Computed values

| Crystal | Space group | System | Theory | Remark | Result |
|---|---|---|---|---|---|
| Ti2GeSi3 | C2 | (100)-oriented surface, 6.4 Å film | vdW-DF-C09 | - | E_vac − EF 4.17 eV |
| HgMgTe2 | R3m | - | PBEsol | - | heat of formation -0.48 eV/atom |
| PdPtSTe | Pmm2 | - | PBEsol | - | lattice parameter a 3.695 angstrom; lattice parameter b 3.705 angstrom; unit cell dimension c 6.448 angstrom |
| Ti6BSn2 | P-62m | Al-for-Sn substitution, 1 in 6 | LDA | doubtful: it includes the strain energy of another functional's geometry | ΔE_sub 0.59 eV |